Simulation summary

vdW-DF3-opt2 run on RbTbSe₂ [R3̄m, #166] finished: formation energy = -1.78 eV per atom
DFT (PBEsol) run on monoclinic NiP2 [C2/c] finished: formation energy = -0.43 eV per atom; vs experimental value: formation enthalpy -129.3 kJ/mol (298 K, relative to white phosphorus)